Calculated properties

Calculations on ZrRu2Si [Fm-3m] with r2SCAN yield a mean atomic volume of 15 Å^3/atom.